First-principles data

Within r2SCAN+rVV10, Ta2NbGe6 in #21 (remark: doubtful: it includes the strain energy of another functional's geometry) is found to have an energy of mixing ΔE_mix (reference states: TaGe2 and NbGe2, both in space group P6222) of -0.669 meV/atom.